Simulation summary

Calculations on a nearest-neighbor C_N–Mg_B pair in hexagonal boron nitride (defect charge 0, point-group symmetry C1, measured lattice constants) with PBEsol yield a mean distance from C to 2 B neighbours (for the defect's C) of 1.476 Å.